Simulation summary

## surface reaction AlFI_ads → AlF_ads + I_ads on RhAl(110), Al/Rh termination
RPBE//rev-vdW-DF2 results
remark: a pose with a barely broken bond is lower; DFT didn't follow the whole path
activation energy (Ea) relative to the adsorbed reactant state: 0.02 eV

## a free-standing (011) film of 8 cation layers cut from polar orthorhombic (Pca21) HfO2, polar axis c, at +1.5% biaxial strain, with 1 × (OH⁻ added on the positive face and H⁺ added on the negative face) per 38 Å² cell
r2SCAN+rVV10 results
remark: the same calculation in HSE06 missed its lab check; sensitive to the arrangement of H; the k-mesh can miss a band edge
E_vac − E_VBM(bulk) at the positive polar surface: 7.55 eV
bulk-referenced ionization potential of the negatively polarized surface: 5.98 eV

## Ga2O3 (amorphous), O atom (bonded to 3 Ga; 3.22 Å from the defect) at interstitial H (charge -1; as a hydroxyl; nearest metals Ga at 2.5 Å, Ga at 2.6 Å, Ga at 2.6 Å, Ga at 2.7 Å and Ga at 3.0 Å)
HSE06 on r2SCAN geometries results
remark: such values missed their lab check; a learned potential made the glass; metals trap two of the electrons, and in HSE06 such forms are almost never as stable as charge +1
¹⁷O QCC (C_Q): 5.92 MHz

## gas-phase reaction Ni(dmamp)2 + NH3 → Ni(NH2)(dmamp) + Hdmamp, dmamp: 1-dimethylamino-2-methyl-2-propoxo
transition-state theory on PBE0-D3(BJ) results
remark: not checked against measurements; the saddle lies below the separated products; a ground state's spin is unsure; the products need a change of spin; the barrier from the reactants' complex may be much higher
log10 of the rate per molecule in s⁻¹ at a co-reactant partial pressure of 100 Pa and 200 °C: -4.4
log10 of the rate per molecule in s⁻¹ at a co-reactant partial pressure of 100 Pa and 300 °C: -3.2
log10 of the rate per molecule in s⁻¹ at a co-reactant partial pressure of 100 Pa and 400 °C: -2.3

## pseudomorphic Al0.5Ga0.5N layer on a GaN(0001) substrate, N atom (bonded to 4 Ga at 1.94 to 1.95 Å; 1.0 Å into the GaN from the interface at the N face (000-1) of GaN) in a stack
PBEsol ΔSCF on HSE06 geometries results
remark: atoms' shifts narrowly missed their lab check; one small model of the interface; the alloy is an ordered stand-in
N 1s core-level shift with respect to the mean binding energy in the GaN interior: -0.09 eV
initial-state N 1s binding-energy shift with respect to the average line position in the GaN interior: -0.11 eV
final-state (relaxation) component of the N 1s chemical shift referenced to the mean peak position inside the GaN: 0.02 eV

## GaN (space group P63mc) with 2.08% Te occupancy of the N sites (9.2×10²⁰ Te atoms per cm³), periodic charge-neutral doping, pristine r2SCAN lattice constants, SOC not included
r2SCAN meta-GGA results
remark: the same calculation in HSE06 missed its lab check
Burstein–Moss shift ΔEBM (undoped host, rigid bands, same electron concentration): 1.330 eV
m*e,opt of the undoped host in the RBA at matched carrier density: 0.420 m_0
bare plasma frequency ωp of the pristine host under rigid-band n-type doping to the same carrier density: 1.73 eV

## gas-phase reaction WO2F2 → WO2F + F
PBE0-D3(BJ) results
bond dissociation enthalpy at 298 K: 572.8 kJ/mol
molar reaction entropy Δ_rS_m at 298 K and 1 bar: 154 J/(mol K)

## oxygen vacancy near the a-HfO2/a-InGa3Zn2O8 interface, z = 3.4 Å into a-HfO2 (z = 0 at interface 1), bonding neighbors: 4 Hf
r2SCAN meta-GGA results
remark: one site in one model; shallow levels aren't counted; a lower structure may be missing
stable charge q between the valence and conduction band edges of a-InGa3Zn2O8: 2 e